compound	symmetry	system	theory	remark	result
AlC2Zr	P4/mmm, No. 123	-	r²SCAN	-	bulk modulus 197 GPa
CoIn2Pd2	P3m1, No. 156	-	GGA-PBEsol	-	volume 17.3 Å³ per atom
AsCd2P2SbSn2	C2, No. 5	-	GGA-PBEsol	-	volume 27.8 Å³ per atom
Al2Se4Te	I4/m, No. 87	-1% uniaxial strain along [110]	PET-OMAD-S (machine-learned potential)	-	energy relative to the unstrained cell 0.302 meV/atom; uniaxial stress, positive in tension -0.397 GPa
ReTa4	R-3m, No. 166	-	HSE	-	bulk modulus 238 GPa
YTiBr2Cl4	P1	-	HSE06+D3(BJ)	-	volume 27.7 Å³ per atom
CdSe3Te2Zn4	R3m, No. 160	-	r²SCAN	-	lattice constant a 4.185 Å; lattice constant c 51.77 Å; density 5.495 g/cm³; mean distance to the nearest neighbour 2.521 Å
chromium diarsenide	Pnnm, No. 58	-	DFT-LDA	not the ground state	volume 16.1 Å³ per atom